{"formula": "short-circuited capacitor of tetragonal P4mm BaTiO3 (001) between a SrO-terminated SrRuO3(001) bottom electrode and a SrO-terminated SrMoO3(001) top electrode", "case": "17 cation planes thick, ending in TiO2, cubic perovskite SrRuO3 and cubic perovskite SrMoO3 strained to fit the film, abrupt single-domain model, polarized away from the top interface, planes counted from the interface that the polarization points away from", "xc": "r²SCAN+rVV10", "remark": "not checked against measurements", "out-of-plane polar off-centering of cations relative to anions in cation plane 13 [Å]": 0.13, "out-of-plane polar off-centering of cations relative to anions in cation plane 14 [Å]": 0.11, "out-of-plane polar off-centering of cations relative to anions in cation plane 15 [Å]": 0.13, "out-of-plane polar off-centering of cations relative to anions in cation plane 16 [Å]": 0.12, "out-of-plane polar off-centering of cations relative to anions in cation plane 17 [Å]": 0.09}
{"formula": "a shorted capacitor of tetragonal (P4mm) KNbO3 (001) between Fe(001) electrodes", "case": "17 cation planes thick, ending in NbO2, bcc Fe strained to fit the film, abrupt single-domain model, planes counted from the interface that the polarization points away from", "xc": "r²SCAN+rVV10", "remark": "not checked against measurements", "out-of-plane polar off-centering of cations relative to anions in cation plane 13 [Å]": 0.09, "out-of-plane polar off-centering of cations relative to anions in cation plane 14 [Å]": 0.05, "out-of-plane polar off-centering of cations relative to anions in cation plane 15 [Å]": 0.08, "out-of-plane polar off-centering of cations relative to anions in cation plane 16 [Å]": 0.03, "out-of-plane polar off-centering of cations relative to anions in cation plane 17 [Å]": 0.05}
{"formula": "tetragonal BaTiO3(001) thin film (space group P4mm) with platinum (001) top and bottom electrodes shorted together", "case": "17 cation planes, TiO2-terminated, fcc Pt strained to the film, abrupt single-domain model, Al in place of all the outermost cations at the top interface, polarized toward the top interface, planes counted from the interface the polarization points away from", "xc": "r²SCAN+rVV10", "remark": "not checked against measurements", "out-of-plane polar off-centering of cations relative to anions in cation plane 13 [Å]": 0.11, "out-of-plane polar off-centering of cations relative to anions in cation plane 14 [Å]": 0.09, "out-of-plane polar off-centering of cations relative to anions in cation plane 15 [Å]": 0.10, "out-of-plane polar off-centering of cations relative to anions in cation plane 16 [Å]": 0.10, "out-of-plane polar off-centering of cations relative to anions in cation plane 17 [Å]": -0.07}
{"formula": "short-circuited capacitor of tetragonal P4mm BaTiO3 (001) between a SrO-terminated SrRuO3(001) bottom electrode and a SrO-terminated SrVO3(001) top electrode", "case": "17 cation planes thick, ending in TiO2, cubic perovskite SrRuO3 and cubic perovskite SrVO3 strained to fit the film, abrupt single-domain model, polarized away from the top interface, planes counted from the interface that the polarization points away from", "xc": "r²SCAN+rVV10", "remark": "not checked against measurements", "out-of-plane polar off-centering of cations relative to anions in cation plane 13 [Å]": 0.12, "out-of-plane polar off-centering of cations relative to anions in cation plane 14 [Å]": 0.10, "out-of-plane polar off-centering of cations relative to anions in cation plane 15 [Å]": 0.12, "out-of-plane polar off-centering of cations relative to anions in cation plane 16 [Å]": 0.11, "out-of-plane polar off-centering of cations relative to anions in cation plane 17 [Å]": 0.08}
{"formula": "shorted MIM structure with iridium-terminated IrAl(001) plates and a (001)-oriented P4mm PbZr0.5Ti0.5O3 insulator", "case": "16 cation planes thick, ending in (Zr,Ti)O2 below and PbO above, ordered alloy, CsCl-type IrAl strained to fit the film, abrupt single-domain model, polarized toward the top interface, planes counted from the interface that the polarization points away from", "xc": "r²SCAN+rVV10", "remark": "not checked against measurements; the electrode is strained by up to 5.7%", "out-of-plane polar off-centering of cations relative to anions in cation plane 13 [Å]": 0.36, "out-of-plane polar off-centering of cations relative to anions in cation plane 14 [Å]": 0.47, "out-of-plane polar off-centering of cations relative to anions in cation plane 15 [Å]": 0.37, "out-of-plane polar off-centering of cations relative to anions in cation plane 16 [Å]": 0.45}